Computed values

ZnMgPoTe (Cc) was studied in DFT-PBEsol, where its electron effective mass m* equals 0.08 mₑ. Within HSE03+SOC, ordered Sr0.5Ca0.5HfO3 (Imm2) (remark: doubtful) is found to have a hole effective mass mh* harmonically averaged over directions of 0.807 mₑ.